Calculations on a BeSnAsP(221̄) slab in #9 with r²SCAN (remark: may be polar) yield a surface energy of 1.02 J/m2.
With GGA-PBEsol, we obtain for LaIrAs in #109 a formation energy of -1.01 eV/atom.